Simulation summary

Task: estimate the HSE06 result for a platinum interstitial in cubic AlP (remark: a lower state may be missing; this method missed its lab check on levels).
Answer: ZPL position for electron capture by a center of charge +1 1.78 eV, Franck–Condon shift for electron capture at charge +1 0.29 eV, mean phonon energy of the q → q − 1 electron-capture transition with q = +1 39 meV, classical barrier height Eb for radiationless electron capture at defect charge +1 1.88 eV, peak emission energy Eem for electron capture at charge +1 (if radiative) 1.49 eV and full width at half maximum of the emission band at room temperature for electron capture at charge +1 0.32 eV

Task: estimate the TASK on r²SCAN geometries result for In-site-doped InP (F-43m) with 3.1×10²⁰ Ca atoms per cm³ (1.56% of that sublattice) (regular array of uncharged dopant atoms, r2SCAN+rVV10-optimized cell of the undoped host, spin-orbit effects omitted) (remark: the same calculation in HSE06 missed its lab check).
Answer: absorption-edge blueshift 0.214 eV, m*_opt (holes) 0.569 mₑ and ωp (unscreened) 0.862 eV

Q: What does rev-vdW-DF2 give for the band of the C-C stretch of CH3 bonded to C (2 modes per cell) at the reacting site after the step ZnEt2 → ZnEt* + Et* on Ru(0001), with a quarter layer of O in hcp hollows (2×2) (1.0 nm² cell) (remark: such values missed their lab check in r2SCAN+rVV10; the product may have lower forms)?
A: The intensity-weighted band center in the harmonic approximation is 990 cm-1.

Task: estimate the PBE0-D3(BJ)//ωB97X-D3(BJ) result for the gas-phase reaction Mo(CO)5 + HOSiH2OSiH2OH → MoH(OSiH2OSiH2OH)(CO)5 (second reactant: a molecular model of a pair of neighbouring silanols; surface modeled: silica) (remark: not checked against measurements; the path may end in a higher isomer of the product).
Answer: ΔH_rxn at 298 K -2.6 kJ mol⁻¹

Q: What does optB88-vdW on rev-vdW-DF2 geometries give for an ordered monolayer of the amine C4H11N (R-NH2 → RNH2*, R = butyl) on clean Ag(111) (5.56 × 10¹⁴ molecules/cm², 2 per cell) (remark: not checked against measurements; noisy by about 0.05 eV)?
A: The work function Φ of the uncoated substrate is 4.79 eV.

Q: What does PBEsol give for diffusion of the interstitial C along the (112)[1-10] symmetric tilt grain boundary in θ-CuAl2 (remark: not checked against measurements; some host atoms leave their sites in the lowest form)?
A: The migration energy along [11̄0] is 1.37 eV, the migration energy along [111̄] is 1.37 eV, the minimum migration barrier over directions, relative to the bulk value is 0.66 eV and the migration barrier in the easiest direction minus the bulk's, plus the segregation energy is 0.35 eV.

Q: What does G0W0@ωB97X-D3(BJ)//ωB97X-D3(BJ) give for gaseous GaMe2Ph (name: dimethyl(phenyl)gallium) (remark: not checked against measurements)?
A: The binding energy of occupied level 8, counted from the highest, with levels of like energy grouped is 14.2 eV, the binding energy of occupied level 9, counted from the highest, with levels of like energy grouped is 14.8 eV, the binding energy of occupied level 10, counted from the highest, with levels of like energy grouped is 15.3 eV, the binding energy of occupied level 11, counted from the highest, with levels of like energy grouped is 17.0 eV, the binding energy of occupied level 12, counted from the highest, with levels of like energy grouped is 19.3 eV and the binding energy of occupied level 13, counted from the highest, with levels of like energy grouped is 21.8 eV.

Task: estimate the DD-r²SCAN result for a pair made of phosphorus at the silicon position and a nitrogen monovacancy in β-Si₃N₄ (P6₃/m, hexagonal) (N site, CN = 3 (Si), d_avg = 1.74 Å, M = 0 μB (q = +2), 1 μB (q = +1)) (remark: one charge is never the lowest (negative U)).
Answer: ΔQ (+2/+1) 5.76 amu^½ Å and ΔR_max between charge states +2 and +1 0.93 Å

Q: What does DD-r²SCAN + one-dimensional multiphonon theory with HSE06 coupling give for boron at the carbon position in β-SiC (total spin moment of 1 μB in the 0 charge state and 0 μB in the -1 charge state) (remark: the carrier changes its orbital on the way; from an extrapolated curve; near or past the s-wave limit, so it only shows fast capture; such values missed their lab check badly, and real capture can be far faster)?
A: The hole capture cross-section σp at room temperature via direct multiphonon emission, defect charge q = -1 before capture is 4.1e-14 cm².

Task: estimate the r²SCAN ΔSCF on r²SCAN+rVV10 geometries result for a surface O atom (bonded to Si, and to N of the adsorbate; 0.1 Å above the adsorbate-free surface's top heavy atom) beside reacted atomic N (turned into NH (with H from the slab, on O)) on hydroxylated α-cristobalite SiO₂(101) (single silanols, 4.9 OH/nm²) (at a coverage of 0.61/nm²) (remark: its lab check passed, but had no case like this; other products may be lower).
Answer: binding energy Eb of the oxygen 1s level with respect to the vacuum level of the surface without adsorbates (calibrated to one measured line) 539.63 eV, ΔEB(O 1s) relative to the substrate line 1.66 eV, O 1s initial-state shift vs. the substrate line 1.60 eV and final-state component of the O 1s CLS (referenced to the substrate line) 0.06 eV

Q: What does B2GP-PLYP-D3(BJ)//ωB97X-D3(BJ) give for gaseous Si(OMe)3(dmp) (name: (3-dimethylaminopropyl)trimethoxysilane) (remark: not checked against measurements)?
A: The VIE is 8.02 eV and the adiabatic IE is 7.13 eV.

Q: What does optB88-vdW on rev-vdW-DF2 geometries give for an ordered monolayer of the phosphonic acid C6H6F9O3P (R-PO(OH)2 → RPO3H* + ½ H2, R = 1H,1H,2H,2H-perfluorohexyl) on clean Co(0001) (3.17 × 10¹⁴ molecules/cm², 1 per cell) (remark: not checked against measurements)?
A: The per-molecule reaction energy ΔEr (from the uncoated surface and gaseous reactant, ΔEr < 0 favorable) is -2.41 eV.

Task: estimate the r²SCAN result for B-for-W substitution in amorphous W₃₉Si₂₃N₃₈ (sample mean, one value per site) (remark: not checked against measurements; a learned potential made the glass; some hops differ from the host atom's; only 1 site gave a value; sites were chosen for an easy hop of the host's atom).
Answer: binding energy of the solute–V_W pair at neighbouring sites (positive = bound) 0.15 eV and Ea(vacancy hop) − Ea(W self-hop), from barrier difference minus vacancy binding -0.19 eV

Task: estimate the r²SCAN + a Boltzmann size-effect model result for D1a Ni₄W (J ∥ [101̄] on (111), single crystal, Fuchs-Sondheimer-type diffuse surfaces with p = 0) (remark: not checked against measurements; its bulk resistivity comes from a calculation that missed its lab check).
Answer: resistivity at 295 K for a film thickness of 5 nm 44.3 uOhm cm, resistivity at 295 K for a film thickness of 10 nm 36.2 uOhm cm and resistivity at 295 K for a film thickness of 20 nm 32.2 uOhm cm

Task: estimate the r²SCAN ΔSCF on r²SCAN+rVV10 geometries result for a C atom (bonded to 3 H and C; one of 4 alike) of intact adsorbed Si(OEt)4 on clean TiN(100) slab (at a coverage of 0.86/nm²) (remark: its lab check passed, but had no case like this; the hole is probably overscreened in this small cell).
Answer: C 1s BE (vs. EF, one-point calibration to experiment) 286.24 eV

Task: estimate the r²SCAN on HSE06 geometries result for osmium at the hafnium position in baddeleyite-type HfO₂ (charge 0, spin 1, about C1 symmetry, nucleus: O with 1 Os at 1.98 Å and 2 Hf at 2.07 to 2.09 Å, 1.98 Å from the atom with the most spin) (remark: in a test radical the isotropic part was over 25% off the all-electron value).
Answer: isotropic part of the ¹⁷O hyperfine tensor -4.26 MHz and ¹⁷O anisotropic hfi parameter (A∥ − a)/2 -3.85 MHz